Computed values

GaN, Zn incorporated on the Ga sublattice complexed with Mg incorporated on the Ga sublattice
functional: r2SCAN meta-GGA
binding energy (positive if they attract) (Mg_Ga(-1) + Zn_Ga(0) → Mg_Ga–Zn_Ga(-1)): 0.02 eV
binding energy (positive if they attract) (Mg_Ga(-1) + Zn_Ga(-1) → Mg_Ga–Zn_Ga(-2)): -0.49 eV

monoclinic Ga$_{2}$O$_{3}$, Li incorporated on the Ga sublattice complexed with Hf incorporated on the Ga sublattice
functional: HSE06 hybrid DFT
binding energy (positive if they attract) (Fermi level at the host's own trapped hole's level): -0.17 eV
binding energy (positive if they attract) (Fermi level at mid-gap): 1.17 eV
binding energy (positive if they attract) (Fermi level at the conduction band's bottom): 1.17 eV
binding energy (positive if they attract) (between neutral defects): 3.55 eV